DFT results

formula	system	functional	remark	initial-state O 1s binding-energy shift from the perfect crystal (one atom 1.2 Å from the defect's centre) [eV]	initial-state O 1s binding-energy shift from the perfect crystal (one atom 1.6 Å from the defect's centre) [eV]	initial-state O 1s binding-energy shift from the perfect crystal (one atom 2.6 Å from the defect's centre) [eV]	initial-state O 1s binding-energy shift from the perfect crystal (one atom 2.7 Å from the defect's centre) [eV]	initial-state O 1s binding-energy shift from the perfect crystal (one atom 2.9 Å from the defect's centre) [eV]	initial-state O 1s binding-energy shift from the perfect crystal (one atom 3.0 Å from the defect's centre) [eV]
m-hafnium(IV) oxide	complex of Ta at the Hf position and Sn at the Hf position (Ta_Hf–Sn_Hf), defect charge of -1	DFT (r2SCAN)	such values missed their lab check	0.36	-0.28	-0.50	-0.08	0.04	-0.49